First-principles data

scheelite SrWO4 [I41/a], at 10 GPa by DFT (PBEsol) → average volume per atom 12.9 Å³/atom
sodium ferrate (Na₂FeO₄) [Cmcm], treated as non-magnetic by DFT (r2SCAN) → average volume per atom 13.2 Å³/atom
Ba₂ZrTiO₆ [Fm-3m], external pressure of 5 GPa by PET-OMAD-S (machine-learned potential) → average volume per atom 13.1 Å³/atom
WMo₂N₃ [C2/m], C2/m ordering, 33% unlike pairs by DFT (PBE) → average volume per atom 10.1 Å³/atom
Cd₂Mg₂S₃Se [Pmm2] by DFT-LDA → average volume per atom 23.8 Å³/atom
HfSn₃S₇Se [P3m1], external pressure of 1.5 GPa by PBE+D3(BJ) → average volume per atom 21.7 Å³/atom
digallium tritelluride (Ga₂Te₃) [Cc] by PET-OMAD-S (machine-learned potential) → average volume per atom 30.4 Å³/atom
TiTaSiGe [Pmn2₁] by DFT (PBE) → average volume per atom 16.2 Å³/atom